compound  space group  theory  result
Y2MgTe3  R-3c  r²SCAN+rVV10  shortest Y–Te bond length 3.06 Å; shortest Mg–Te bond length 3.08 Å
ZrTaAl2  #62  r²SCAN  enthalpy of formation -0.36 eV atom⁻¹